{"formula": "ordered Cd0.4Zn0.6S0.8Te0.2", "sg": "R3m", "case": "on the lattice of Mg2Zn3S4Te", "xc": "HISS", "calculated band gap [eV]": 0.86}